Simulation summary

formula, symmetry, case, method, volume [Å3/atom]
Cu2AlGaO4, "P-3m1, #164", -, SevenNet-l3i5 (machine-learned potential), 10.8
Ag2InGaSe4, "I-4, #82", -, r²SCAN, 26.5
TaNbC2, "P-6m2, #187", biaxially strained by +2.25% in the (10-10) plane, PET-OMat-S (machine-learned potential), 12.0
ZrNb5N6, "R32, #155", at p = 6 GPa, PBEsol, 10.4